Simulation summary

GdScMg<sub>6</sub> [Fm-3m, cubic] was studied in DFT (r2SCAN), where its largest atomic moment equals 7.75 μB, its magnetisation equals 0.46 T and its size of the spin polarisation at Fermi level equals 76 %.